Computed values

[MACE-MPA-0+D3(BJ) (machine-learned potential)] Bi3Sb3SeS2Te6 [Cm]: bulk modulus B0 = 34 GPa
[MACE-MPA-0 (machine-learned potential)] BaSrInTaO6 [I4/mmm]: bulk modulus B0 = 142 GPa
[PET-MAD-S 1.6 (machine-learned potential)] ThPd [Pnma]: bulk modulus B0 = 103 GPa
[r²SCAN] spinel CdIn2O4 [Fd-3m]: bulk modulus B0 = 148 GPa
[EAM (force field)] γ′-AlNi3 [Pm-3m]: bulk modulus B0 = 185 GPa; vs measured: bulk modulus = 174.3 GPa (γ')
[PBE] RhIrO4 (rhodium iridium oxide) [Cmmm]: bulk modulus B0 = 250 GPa
[PBEsol] Sr-Ca-La compound Sr3Ca4La [Im-3m]: bulk modulus B0 = 17 GPa
[EAM (force field)] Pd-Pt-Ni compound PdPt2Ni12 [C2/m]: bulk modulus B0 = 178 GPa
[PET-MAD-S 1.6+D3(BJ) (machine-learned potential)] TaNbAsP [Pc]: bulk modulus B0 = 171 GPa
[PBEsol] Ti-Nb-Ru compound TiNbRu2 [P4/mmm]: bulk modulus B0 = 246 GPa
[PBE] FeTeS [P21/c]: bulk modulus B0 = 111 GPa
[PBEsol] Sr6SiGeO2 [Imm2]: bulk modulus B0 = 51 GPa
[r²SCAN] Cd2Hg2S3Se [Pmm2]: bulk modulus B0 = 57 GPa
[PBE] Ge3Sn3N8 [P-6]: bulk modulus B0 = 101 GPa
[PET-OMat-S (machine-learned potential)] Hf-Tl-Sn compound Hf4Tl2Sn [Cmmm]: bulk modulus B0 = 102 GPa
[r²SCAN] Sn2S3Se [R-3m]: bulk modulus B0 = 43 GPa
[PBE] zincblende InP: bulk modulus B0 = 61 GPa; vs measured: bulk modulus = 72.3 GPa (zincblende, 300 K, derived from measured elastic stiffnesses)
[LDA] LuGaAl2O6 (lutetium gallium aluminum oxide) [R3]: bulk modulus B0 = 212 GPa
[Stillinger-Weber (force field)] ZnHg2S2Se [P1]: bulk modulus B0 = 69 GPa
[PET-OMAD-S (machine-learned potential)] GaAlSb2 (gallium aluminum antimonide) [Cm]: bulk modulus B0 = 48 GPa
[PBEsol] In3PAsSb [Cm]: bulk modulus B0 = 55 GPa
[PET-OMAD-S (machine-learned potential)] Li-Mg-Ag-Zn compound Li2MgAg4Zn [R-3m]: bulk modulus B0 = 67 GPa
[PBEsol] TiTa2Nb2N5 [C2/m]: bulk modulus B0 = 331 GPa
[MACE-MPA-0 (machine-learned potential)] Y2TaNbO8 [C2]: bulk modulus B0 = 141 GPa
[PBEsol] normal spinel Mg2SnO4: bulk modulus B0 = 152 GPa
[MACE-MPA-0 (machine-learned potential)] KCuMnS2 (potassium copper manganese sulfide) [I-4m2]: bulk modulus B0 = 27 GPa
[MACE-MPA-0 (machine-learned potential)] NaLaZrTiO6 [P2/m]: bulk modulus B0 = 160 GPa
[PBEsol] KNaTaNbO6 [Pmmm]: bulk modulus B0 = 199 GPa
[MACE-MPA-0 (machine-learned potential)] TiMo3N2 [Imm2]: bulk modulus B0 = 259 GPa
[PBEsol] InBP2 [R3m]: bulk modulus B0 = 86 GPa
[LDA] TiSnS4 (titanium tin sulfide) [Imma]: bulk modulus B0 = 46 GPa
[PET-OMat-S (machine-learned potential)] CsVF4 (cesium vanadium fluoride) [P-62m]: bulk modulus B0 = 27 GPa